With hybrid DFT (HSE06), we obtain for extra O atom at an interstitial site near the SiO₂/Si₃N₄ interface (0.5 Å into the amorphous Si3N4 from interface 1, bonded to 2 Si at charge +1, bonded to 2 Si at charge -2) (remark: one site in one model; the defect moves or rebonds away from this site; its depth differs with its charge; this method missed its lab check) a transition level above valence band of amorphous Si3N4 (0/-1) of 1.64 eV, a transition level below conduction band of amorphous Si3N4 (0/-1) of 2.81 eV, a transition level above valence band of amorphous SiO2 (0/-1) of 4.06 eV, a transition level below conduction band of amorphous SiO2 (0/-1) of 3.42 eV, a transition level above valence band of amorphous Si3N4 (-1/-2) of 1.84 eV and a transition level below conduction band of amorphous Si3N4 (-1/-2) of 2.60 eV.